Computed values

crystal & space group & case & theory & remark & formation energy [eV] & expt. \\
\hline
ordered Mg0.5Zn0.5O & #141 & neutral V_Mg, pure-element reservoirs, 32-atom supercell & optB88-vdW & doubtful: it includes the strain energy of another functional's geometry & 7.8 & - \\
ordered AlAs0.75Sb0.25 & #8 & neutral V_Al (site 4 of 4), (10-10) biaxial strain ε = +1.2% (indexed on the ordered crystal's axes), 32 atoms per cell, elemental reference states & PBE & doubtful: it includes the strain energy of another functional's geometry & 3.0 & - \\
ordered W0.5Mo0.5O3 & #103 & neutral W_Mo, pure-element reservoirs, 32-atom supercell & PBEsol & doubtful: the cell's symmetry or starting geometry may have kept it from a lower structure & -0.8 & - \\
Bi2SbTe3 & P3m1 & neutral Sb-on-Bi antisite (site 4 of 4), 36-atom cell, from the pure elements & PBE+D3 & doubtful: it includes the strain energy of another functional's geometry & 0.0 & - \\
InAl4P3As2 & R3m & neutral Al vacancy (site 1 of 4), 40-atom cell, from the pure elements & PET-OMat-S (machine-learned potential) & - & 3.8 & - \\
nickel & #225 & neutral V_Ni, pure-element reservoirs, 27-atom supercell & LDA & - & 1.8 & Ni (fcc, Fm-3m): vacancy formation energy 1.78 eV \\
GaIn2AsSb2 & P3m1 & neutral In interstitial, 24-atom cell, from the pure elements & LDA & doubtful: it includes the strain energy of another functional's geometry & 0.7 & - \\
ordered Ta0.5Nb0.5As0.5P0.5 & #44 & neutral As_Ta, pure-element reservoirs, 36-atom supercell & PBEsol & - & 3.7 & - \\
BiSb3SeTe5 & #8 & neutral Sb_Te (site 2 of 5), pure-element reservoirs, 30-atom supercell & PBE+D3(BJ) & - & 0.7 & - \\
AlGa2PAs2 & #6 & neutral As_Ga (site 3 of 4), pure-element reservoirs, 24-atom supercell & PBEsol & - & 2.1 & - \\
WTi3Si8 & #5 & neutral O_i, pure-element reservoirs, 36-atom supercell & PBE & doubtful: it includes the strain energy of another functional's geometry & -0.3 & - \\
ordered Zr0.5Ti0.5Si2 & #38 & neutral V_Ti, pure-element reservoirs, 30-atom supercell & MACE-MPA-0 (machine-learned potential) & - & 3.3 & - \\
tetragonal silver indium selenide & - & neutral Cu_i, pure-element reservoirs, 32-atom supercell & r2SCAN & - & 1.6 & - \\
ordered GaSe0.75S0.25 & #156 & neutral V_Se (site 3 of 3), referenced to the elemental phases, 32 atoms per supercell, biaxial ε∥ = -2.4% in (0001) & PBE+D3(BJ) & - & 2.5 & - \\
Al2GaIn3N6 & #156 & neutral V_N (next to 4 Al), pure-element reservoirs, 36-atom supercell & r2SCAN & doubtful: it includes the strain energy of another functional's geometry & 5.1 & - \\
TiSiC2 & P3m1 & neutral Si vacancy, 36-atom cell, from the pure elements & PBE & doubtful: it includes the strain energy of another functional's geometry & 4.9 & - \\
LaMg4Ba & #216 & neutral V_Mg, pure-element reservoirs, 24-atom supercell & PET-MAD-S 1.6 (machine-learned potential) & - & 1.2 & - \\
Mo2SSe2Te & P3m1 & neutral Te-on-Se antisite (site 1 of 2), 24-atom cell, from the pure elements & r2SCAN & doubtful: it includes the strain energy of another functional's geometry & 0.8 & - \\
ZrHf2Si3N8 & #1 & neutral Si_Hf (site 1 of 2), pure-element reservoirs, 28-atom supercell & MACE-MPA-0 (machine-learned potential) & - & 2.3 & - \\
ZB indium arsenide & - & neutral In_i, supercell of 32 atoms, under indium-rich conditions & PET-OMat-S (machine-learned potential) & - & 1.9 & - \\
SnSi2Ge3 & P3m1 & neutral Li interstitial, 24-atom cell, from the pure elements & PET-OMAD-S (machine-learned potential) & - & -0.2 & - \\
ordered Al0.25In0.75P & #215 & neutral V_Al, pure-element reservoirs, 32-atom supercell & PBE & - & 5.0 & - \\
Al4Se3S & Cm & neutral S interstitial, 32-atom cell, from the pure elements & r2SCAN+D3(BJ) & - & -1.2 & - \\
Li2Ga & Cmcm & neutral Ga-on-Li antisite (8-fold site), 36-atom cell, Ga-rich & PET-OMat-S (machine-learned potential) & - & -0.3 & - \\